Ca2 Ga1 Sn2 (space group P4/mbm, No. 127) by r²SCAN → unscreened Drude plasma frequency ħω_p 4.27 eV, lowest bare plasma energy over all polarisations 3.19 eV, position of the lowest plasmon resonance 11.98 eV, localized surface plasmon resonance quality factor −ε_1/ε_2 at 633 nm 0.01, solar-weighted absorptance of an optically thick sample 42 %, fraction of daylight transmitted by a 10-nm-thick film 25 %
Sn5O6 (space group P21/c) by r2SCAN+rVV10 → average Bader volume of Sn 20.8 Å³, average Bader volume of O 14.2 Å³
Ge2 In1 K1 O6 (space group C2/c, No. 15) by HSE06 → calculated smallest valence-to-conduction band separation at the same k-point 4.46 eV, bandgap calculated with spin–orbit coupling (SOC) 4.36 eV
Ge1 Ir1 Mn1 Ru1 (space group F-43m, No. 216) by r²SCAN → partial DOS of Mn 3d states at E_F per eV and Mn atom 0.35, partial DOS of Ru 4d states at E_F per eV and Ru atom 0.52, partial DOS of Ir 5d states at E_F per eV and Ir atom 0.29, partial DOS of Ge 4s states at E_F per eV and Ge atom 0.012, partial DOS of Ge 4p states at E_F per eV and Ge atom 0.085
Ba1 O12 Pu3 Rb4 (space group Im-3m, No. 229) by r²SCAN → total magnetic moment per atom 0.30 Bohr magnetons per atom
K2PaTeO6 (space group P4mm) by r²SCAN → enthalpy of formation -2.34 eV per atom
C2H8N4O4Se (space group P-1, No. 2) by r2SCAN+rVV10 → effective electron mass at 7° to the [110] direction 1.6 mₑ, effective electron mass at 3° to the [1−10] direction 5.7 mₑ, conduction-band effective mass at 3° from the normal to the (001) plane 9.8 mₑ
Mg5Bi (space group Cmmm) by r²SCAN → ρλ product along the least favorable axis 11.6 ×10⁻¹⁶ Ω m²